{"formula": "(101̄1)-oriented Ag₄SrAs₂ surface", "sg": "R3̄m", "case": "7.9 Å film", "xc": "PET-MAD-S 1.6 (machine-learned potential)", "specific surface energy [J/m2]": 1.01}
{"formula": "(1 0 0)-oriented GaSb surface", "sg": "I4̄m2", "case": "11.1 Å film", "xc": "PBE", "specific surface energy [J/m2]": 0.24}
{"formula": "(1 1 1)-oriented L12 Ni₃Fe surface", "case": "6.0 Å film", "xc": "PBEsol", "specific surface energy [J/m2]": 2.38}
{"formula": "(112̄0)-oriented AlInPSb surface", "sg": "R3m", "case": "6.3 Å film", "xc": "MACE-MPA-0 (machine-learned potential)", "specific surface energy [J/m2]": 0.34}
{"formula": "FeSi-type RuSi", "sg": "P213", "case": "(001) surface, 16.6 Å film", "xc": "PET-MAD-S 1.6 (machine-learned potential)", "specific surface energy [J/m2]": 2.33}
{"formula": "(1 0 0)-oriented CsCNS surface", "sg": "Pnma", "case": "4.1 Å film", "xc": "TPSS", "remark": "doubtful: it includes the strain energy of another functional's geometry", "specific surface energy [J/m2]": 0.04}
{"formula": "(1 0 0)-oriented TaTe₄ surface", "sg": "P4/mcc", "case": "13.0 Å film", "xc": "PBEsol", "specific surface energy [J/m2]": 0.16}
{"formula": "InAlAsSb", "sg": "P3m1", "case": "(11-20) surface, 8.6 Å film", "xc": "PET-OMAD-S (machine-learned potential)", "specific surface energy [J/m2]": 0.50}